formula, case, functional, remark, E_HOMO − E_vac of the slab before reaction [eV], lowest unoccupied level of the slab relative to the vacuum level before reaction [eV]
(2×1)-reconstructed Ge(100) surface with each dimer atom capped by a single F, "etch step Br2(g) → Br (on a further Ge and a further Ge) + Br (on the site's own Ge), with the surface's Ge-Ge parted, and Ge-F formed (the first reaction of Br2 near the Ge-Ge back bond of (*Ge)2GeF2; once the site has reacted with 1 F2), 1.28 nm² cell", r2SCAN+rVV10, "its k-points omit Γ, so the gap may be too wide", -7.32, -5.96